Calculated properties

GeSc2SeTe3 (space group Imm2); PET-MAD-S 1.6 (machine-learned potential); minimum optical phonon frequency ω_min at the Γ point (imaginary modes negative) -102.9 1/cm
ordered CuCl0.75Br0.25 (space group P3m1); PET-MAD-S 1.6 (machine-learned potential); compression modulus 58 GPa
Ga4PSb3 (space group P-43m); PET-MAD-S 1.6 (machine-learned potential); G_Hill 32.14 GPa; E_Hill 80.53 GPa; elastic tensor component C11 83.60 GPa; elastic tensor component C12 39.67 GPa; elastic tensor component C44 41.47 GPa
MoReSSe3, two-dimensional structure, -1.2% uniaxial strain along a shortest lattice vector; GGA-PBEsol; in-plane transverse strain 0.272 %
HfO8TiZr2 (space group P-4m2); GGA-PBE (remark: doubtful); m_h* (harmonic average over directions) 1.614 m0
cubic perovskite AlBiO3; PBE+D3(BJ) (remark: without LO-TO splitting); highest-frequency Γ mode without LO–TO splitting 696 1/cm
ordered Ga1.5Al0.5O3 (space group Cm), -0.8% uniaxial strain along [010]; PBEsol+D3; electron band mass 0.26 m0
HfZr7N8 (space group I4/mmm); PET-OMat-S (machine-learned potential); formation energy -1.82 eV atom⁻¹
beta-tin(IV) nitride, +3% biaxial strain in the (0001) plane; GGA-PBEsol; strain-induced change in total energy 19.27 meV per atom; average in-plane stress (tensile positive) 6.155 GPa
HgMg2O4Zn (space group P4mm); SevenNet-l3i5 (machine-learned potential); elastic tensor component C44 19.47 GPa
MoPt2Se8Ta (space group P-6m2), -1.6% uniaxial strain along [1-100]; r²SCAN+rVV10; cell length a 3.419 Å; unit-cell edge length c 25.12 Å; mass density 8.396 g/cm^3; average nearest-neighbor distance 2.544 Å; minimum first-shell distance around Se 2.499 Å; longest Se–X distance (X = first-shell neighbor) 2.595 Å
SeTe2Zn3 (space group I-4m2), +2.4% uniaxial strain along [001], other dimensions held; GGA-PBEsol; average nearest-neighbor distance 2.566 Å; minimum first-shell distance around Zn 2.505 Å; longest Zn–X distance (X = first-shell neighbor) 2.628 Å